We ran r2SCAN+rVV10 on a single Hf adatom on bare ZrN(100) (remark: the program warned about an electronic state) and found that its distance to the nearest N atom (at its lowest site) is 2.03 Å, its height above the clean surface's outermost atom (at its lowest site) is 1.99 Å, its Bader charge (at its lowest site) is 0.14 e and its magnitude of its Hirshfeld spin moment (at its lowest site) is 0.87 μB. When an isolated Y atom on pristine W2N(001) (tetragonal, prototype β-Mo2N) is calculated with rev-vdW-DF2 (remark: the surface is metastable, as it has a lower form), the distance to the nearest N atom (at its lowest site) is 2.20 Å, the height above the clean surface's outermost atom (at its lowest site) is 1.90 Å, the Bader charge (at its lowest site) is 1.16 e and the magnitude of its Hirshfeld spin moment (at its lowest site) is 0.00 μB. When a single Ni adatom on monolayer h-BN under 3% of biaxial tension is calculated with r2SCAN+rVV10, the distance to the nearest N atom (at its lowest site) is 1.83 Å, the height above the clean surface's outermost atom (at its lowest site) is 1.75 Å, the Bader charge (at its lowest site) is 0.19 e and the magnitude of its Hirshfeld spin moment (at its lowest site) is 0.00 μB.